We ran LDA on WIn2O6 (#136) and found that its ΔEf is -2.11 eV/atom.
When LiCsO (#14) is calculated with r2SCAN+rVV10, the bulk elastic modulus is 21 GPa.
We ran r2SCAN+rVV10 on the (010) face of AcLaN2 (#25) and found that its semilocal electron affinity χ = E_vac − EC is 1.84 eV and its semilocal IP is 2.44 eV.
We ran r2SCAN+U on URb2Br6 (#14) and found that its calculated electronic band gap is 1.78 eV.